With HSE06@PBE, we obtain for GeSi2N4 (space group P21/m, no. 11) a calculated band gap E_g of 5.2 eV.
Calculations on the (11-20) surface of AgBiS2 (space group R-3m) (6.2 Å film) with PBEsol+D3(BJ) yield an ionisation energy of 5.2 eV.
With PBEsol+D3, we obtain for Ga2AlPAs2 (010) (space group Imm2, no. 44) (11.9 Å film) an ionisation energy of 5.2 eV.
Calculations on Fe3Sn (0001) (space group P63/mmc, no. 194) (6.4 Å film) with r2SCAN meta-GGA yield a net magnetic moment μ of 1.9 Bohr magnetons per atom.